r2SCAN+rVV10 predicts that an O atom (in O3Ru; bonded to Ru, and to 2 Ru of the surface) of the adsorbed product of the step RuO4 → RuO3* + O* on bare Ru(0001) (coverage 0.99 per nm²) (remark: the product may have lower forms) has a bond length O-Ru of 1.96 Å, a shortest bond length O-Ru (to the surface) of 1.98 Å, a longest bond length O-Ru (to the surface) of 2.22 Å and a height above the adsorbate-free surface's top heavy atom of 1.7 Å.